Computed values

ordered HfTe$_{1.5}$S$_{1.5}$, sheet, +3% biaxial strain in its plane by r2SCAN (remark: doubtful) => VBM depth below vacuum 4.85 eV